Calculated properties

Compound & Case & Method & Remark & Result \\
\hline
Cl occupying Si sites at the coincidence-lattice interface of tetragonal WSi2(110) against N-terminated TiN(111) & one solute atom per 0.71 nm², matched at 4:9 surface cells, rotated by 0.2°, TiN strained by 1.2% and 0.4% & GGA-PBEsol & not checked against measurements; an idealized interface, with no sites tried inside the TiN & energy of the solute at its most stable segregation site minus that on a substitutional site in bulk WSi2 -2.72 eV \\
P substituting for W at the coincidence interface of tetragonal WSi2(110) with Si-terminated 3C-SiC(111) & substituting on the most open W site, one solute atom per 0.71 nm², matched at 4:9 surface cells, rotated by 0.2°, SiC strained by -1.7% and -2.5% & r²SCAN & not checked against measurements; an idealized interface, with no sites tried inside the SiC & segregation energy relative to a substitutional site in bulk WSi2 (negative = favorable segregation) -3.38 eV \\
B substituting for Si at the coincidence interface of tetragonal WSi2(110) with Ta-terminated WC-type TaN(0001) & one solute atom per 0.71 nm², matched at 4:9 surface cells, rotated by 0.2°, TaN strained by 3.1% and 2.3% & RPBE & not checked against measurements; an idealized interface, with no sites tried inside the TaN & energy of the solute at its most stable segregation site minus that on a substitutional site in bulk WSi2 -0.91 eV \\
Ru substituting for W at the (112)[1-10] symmetric tilt grain boundary in C11b WSi2 & one solute atom per 0.82 nm² & RPBE & not checked against measurements & energy of the solute at its most stable segregation site minus that on a substitutional site in bulk WSi2 -0.39 eV \\